DFT results

PBEsol ΔSCF on r2SCAN+rVV10 geometries gives a Cl atom (bonded to Al of the surface) of reacted BCl3 (split into BCl2 (on O) and Cl (on Al)) on a-Al2O3 (7.2 F/nm²) (coverage 0.90 per nm²) (remark: not checked against measurements; one small patch, and a learned potential made the glass; the surface is metastable, as it has a lower form; other products may be lower) a core-level Cl 2p3/2 binding-energy shift (relative to Cl bonded to B in gaseous BCl3) of -1.51 eV. PBEsol ΔSCF on r2SCAN+rVV10 geometries predicts that a Cl atom (bonded to Si) of intact adsorbed SiHCl3 on Ir(111)-(2×2) with 0.25 ML of O in fcc sites (coverage 0.98 per nm²) (remark: not checked against measurements; partly dissociated, with a bond stretched by over 18%; at best metastable, as a reacted form is lower) has a core-level Cl 2p3/2 binding-energy shift (relative to Cl bonded to Si in gaseous SiHCl3, after adding the adsorbate-free surface's work function) of -2.94 eV.